Simulation summary

compound & case & functional & F–Mg interatomic distance (6 closest Mg neighbours) [Å] & radial force constant k$_{r}$ between F and each of its 6 nearest Mg neighbours [eV/Å²] \\
\hline
rocksalt MgO & substitutional F on the O site, charge state +1 & r2SCAN & 2.20 & -0.2 \\